Simulation summary

According to PBEsol on r2SCAN geometries, an extra Hf atom in amorphous W64B20N16 (relaxed from the largest voids, mean over sites) (remark: not checked against measurements; a learned potential made the glass) has a solution energy with bulk hafnium as the reference state of -0.63 eV.
According to optB86b-vdW on r2SCAN geometries, La on Si's site in CoSi2 (Fm-3m) (remark: not checked against measurements) has a La impurity formation energy, referenced to bulk La and bulk Si of 2.93 eV.
At the PBEsol on r2SCAN geometries level, Re replacing Ta in tantalum disilicide (No. 180) (chemical potentials bounded by the elemental phases or spontaneous vacancy formation, competing compounds not considered) (remark: not checked against measurements) shows a heat of solution of bulk rhenium at the Ta-rich limit of 0.80 eV and a heat of solution of bulk rhenium at the Si-rich limit of -0.94 eV.
At the optB86b-vdW on r2SCAN geometries level, Be replacing Ru in ruthenium monosilicide (No. 221) (remark: not checked against measurements) shows a Be impurity formation energy, referenced to bulk Be and bulk Ru of 2.77 eV.
At the DD-PBE0 on r2SCAN geometries level, an extra Rh atom in borophosphosilicate glass with three B and two P to 14 Si (charge -1, Fermi level at mid-gap, mean over cells' lowest sites) (remark: not checked against measurements; the glass is a bond-switching model) shows an insertion energy relative to an isolated Rh atom of 0.94 eV.
According to RPBE on rescaled r2SCAN geometries, the V_Ir–B complex in iridium(IV) oxide (No. 136) (B–O coordination number 3, E_f(V_Ir) included, reference states: rhombohedral α-B and elemental Ir) (remark: not checked against measurements) has a solution energy E_sol excluding zero-point energy of -1.84 eV.
According to optB86b-vdW on r2SCAN geometries, La replacing Mo in Mo3Al (No. 223) (remark: not checked against measurements) has a La impurity formation energy, referenced to bulk La and bulk Mo of 3.68 eV.
At the RPBE on r2SCAN geometries level, Ru in an interstitial position in tantalum diboride (No. 191) (remark: not checked against measurements; it pushes an atom of B off its site) shows an E_sol(Ru) vs. bulk Ru of 5.91 eV.
According to PBEsol on r2SCAN geometries, an extra Ir atom in amorphous HfAl2O5 (charge +1, Fermi level at mid-gap, mean over cells' lowest sites) (remark: not checked against measurements; a learned potential made the glass; the glass settled further in some cells) has a solution energy with bulk iridium as the reference state of 2.77 eV and an insertion energy relative to an isolated Ir atom of -5.60 eV.
At the PBEsol on r2SCAN geometries level, interstitial Pd in ZrN (Fm-3m) (remark: not checked against measurements; it pushes an atom of N off its site) shows an E_sol(Pd) vs. bulk Pd of 8.37 eV.
At the PBEsol on r2SCAN geometries level, Fe replacing B in titanium diboride (No. 191) (chemical potentials bounded by the elemental phases or spontaneous vacancy formation, competing compounds not considered) (remark: not checked against measurements; may not be converged with the cell's size) shows a heat of solution of bulk iron at the Ti-rich limit of 3.17 eV and a heat of solution of bulk iron at the B-rich limit of 4.87 eV.
According to optB86b-vdW on r2SCAN geometries, Sn on a lattice site in osmium (No. 194) (remark: not checked against measurements) has an E_sol(Sn) vs. bulk Sn of 1.95 eV.
According to PBEsol on r2SCAN geometries, an extra Mg atom in amorphous Ru72B28 (relaxed from the largest voids, mean over sites) (remark: not checked against measurements; a learned potential made the glass) has a solution energy with bulk magnesium as the reference state of 0.83 eV.
At the optB86b-vdW on r2SCAN geometries level, Li on Rh's site in RhSi (Pnma) (rich limits set by the pure elements or spontaneous vacancies, ignoring other compounds) (remark: not checked against measurements) shows a heat of solution of bulk lithium at the Rh-rich limit of 1.49 eV and a heat of solution of bulk lithium at the Si-rich limit of -0.08 eV.
According to PBEsol on rescaled r2SCAN geometries, the V_N–F complex in Nb4N3 (No. 139) (energetically preferred inequivalent N site, F surrounded by 6 Nb, with vacancy formation, μ(F) set by HF giving off H2, removed N relative to the element) (remark: not checked against measurements) has a solution energy E_sol excluding zero-point energy of 3.42 eV and an E_sol incl. r2SCAN ZPE of 3.35 eV.
At the RPBE on r2SCAN geometries level, Al replacing Ti in titanium monosilicide (No. 62) (chemical potentials bounded by the elemental phases or spontaneous vacancy formation, competing compounds not considered) (remark: not checked against measurements) shows a heat of solution of bulk aluminum at the Ti-rich limit of 2.67 eV and a heat of solution of bulk aluminum at the Si-rich limit of 1.19 eV.
At the optB86b-vdW on r2SCAN geometries level, Cr on W's site in WC (P-6m2) (remark: not checked against measurements) shows a Cr impurity formation energy, referenced to bulk Cr and bulk W of 0.73 eV.
At the HSE06 on r2SCAN geometries level, a single interstitial Pt atom in a-HfO2 (charge state +2, EF at midgap, averaged over the lowest-energy site of each cell) (remark: not checked against measurements; a learned potential made the glass; the glass settled further in some cells) shows an insertion energy relative to an isolated Pt atom of -2.63 eV.
According to r2SCAN+rVV10, one triplet O2 molecule in amorphous HfO2 (at one cell's lowest site, centred 2.2 Å from the nearest atom of the undisturbed glass, closest contact O to O 2.45 Å) (remark: not checked against measurements; a learned potential made the glass; the search can miss sites where the gas takes an electron or reacts) has a solution energy (relative to the free gas, negative if bound) of 0.86 eV and a zero-point energy correction to the solution energy of 0.06 eV.
According to r2SCAN+rVV10 on rescaled r2SCAN geometries, interstitial C in Nb2N (P-31m) (most stable site, C taken from diamond) (remark: not checked against measurements; the lowest interstitial has a host atom off its site, which may take a high barrier to reach; in the undisturbed crystal it would dissolve less, bind to vacancies more strongly and perhaps move faster) has a solution energy E_sol excluding zero-point energy of -0.61 eV.
According to PBEsol on r2SCAN geometries, an extra Mg atom in amorphous Ru50Ti50 (relaxed from the largest voids, mean over sites) (remark: not checked against measurements; a learned potential made the glass) has a solution energy with bulk magnesium as the reference state of 0.70 eV and a solution energy at the transition state of the lowest-barrier hop (bulk Mg reference) of 1.44 eV.
According to PBEsol on rescaled r2SCAN geometries, the V_Nb–O complex in columbium carbide (No. 225) (O with 5 Nb in its coordination shell, host C pushed out of the lattice sites, energy to create the vacancy included, O supplied by O2 gas, Nb removed to a pure Nb reservoir) (remark: not checked against measurements; the defect's cell may have distorted, which slightly raises its energy) has a solution energy E_sol excluding zero-point energy of 2.37 eV and an E_sol incl. r2SCAN ZPE of 2.38 eV.
According to PBEsol on r2SCAN geometries, interstitial Ir in Ti5Si3 (P63/mcm) (remark: not checked against measurements) has an E_sol(Ir) vs. bulk Ir of 0.60 eV.
According to optB86b-vdW on r2SCAN geometries, Mg in an interstitial position in tungsten mononitride (No. 221) (remark: not checked against measurements) has an E_sol(Mg) vs. bulk Mg of -1.23 eV.